## orthorhombic Ba2AuIn4Ge3 (space group C222), Ge-site Bi (BiGe) (4-fold site), substitution level 1/9
r2SCAN+SOC results
electronic DOS in a window of about ±0.4 eV centered on the Fermi energy: 0.362 states/eV per atom

## rhombohedral Ti2CoIr3 (space group R-3m)
r2SCAN-L results
electronic DOS in a window of about ±0.4 eV centered on the Fermi energy: 1.333 states/eV per atom

## rhombohedral InGaZnO4 (space group R3m), Ga-site Re (ReGa), substitution level 1/4
optB88-vdW results
remark: doubtful: it includes the strain energy of another functional's geometry
substitution energy: 4.29 eV

## hexagonal Cu3Si (space group P63/mmc), (0001) slab, film thickness 10.2 Å
GGA-PBEsol results
electronic DOS in a window of about ±0.2 eV centered on the Fermi energy: 0.372 states/eV per atom

## tetragonal FeIr6Pt (space group P4/mmm)
mBEEF results
electronic DOS in a window of about ±0.4 eV centered on the Fermi energy: 1.066 states/eV per atom
spin polarization near E_F: 14.76 %
highest spin moment of any atom: 3.192 Bohr magnetons

## tetragonal Zr5Te4 (space group I4/m)
HSE results
calculated E_gap: 0.00 eV

## hexagonal Co3Si (space group P63/mmc), Co-site Hf (HfCo), substitution level 1/18
r2SCAN-L results
remark: doubtful: it includes the strain energy of another functional's geometry
substitution energy: 0.10 eV

## tetragonal MoMnNi14 (space group P4/mmm), Ni-site Co (CoNi) (site 1 of 5), substitution level 1/28
GGA-PBEsol results
electronic DOS in a window of about ±0.4 eV centered on the Fermi energy: 1.414 states/eV per atom
spin polarization near E_F: -23.32 %
net spin magnetisation per cell: 16.25 Bohr magnetons
highest spin moment of any atom: 3.088 Bohr magnetons